single gas-phase pair of neutral K and Ti atoms, lowest electronic state found, relative to the separate atoms
functional: scalar-relativistic CCSD(T)
remark: not checked against measurements
two-body interaction energy at 0.7 Å separation: 326.4 eV
two-body interaction energy at 0.8 Å separation: 198.0 eV
two-body interaction energy at 0.9 Å separation: 125.3 eV
two-body interaction energy at 1 Å separation: 84.78 eV
two-body interaction energy at 1.1 Å separation: 58.67 eV
two-body interaction energy at 1.2 Å separation: 40.50 eV

single gas-phase pair of neutral Sc and Ti atoms, lowest electronic state found, relative to the separate atoms
functional: scalar-relativistic PBE0
remark: not checked against measurements
two-body interaction energy at 0.5 Å separation: 920.0 eV
two-body interaction energy at 0.6 Å separation: 537.2 eV
two-body interaction energy at 0.7 Å separation: 305.2 eV
two-body interaction energy at 0.8 Å separation: 177.8 eV
two-body interaction energy at 0.9 Å separation: 111.9 eV
two-body interaction energy at 1 Å separation: 71.46 eV

single gas-phase pair of neutral F and Ni atoms, lowest electronic state found, relative to the separate atoms
functional: scalar-relativistic r2SCAN
remark: not checked against measurements
two-body interaction energy at 0.9 Å separation: 50.29 eV
two-body interaction energy at 1 Å separation: 27.82 eV
two-body interaction energy at 1.1 Å separation: 13.86 eV
two-body interaction energy at 1.2 Å separation: 5.455 eV
two-body interaction energy at 1.3 Å separation: 0.558 eV
two-body interaction energy at 1.4 Å separation: -2.179 eV

an isolated pair of neutral In and Tl atoms, lowest electronic state found, relative to the separate atoms
functional: scalar-relativistic PBE0
remark: not checked against measurements; lacks spin-orbit coupling, which matters here
two-body interaction energy at 1.2 Å separation: 144.5 eV
two-body interaction energy at 1.3 Å separation: 94.00 eV
two-body interaction energy at 1.4 Å separation: 61.02 eV
two-body interaction energy at 1.5 Å separation: 39.70 eV
two-body interaction energy at 1.6 Å separation: 25.81 eV
two-body interaction energy at 1.8 Å separation: 10.64 eV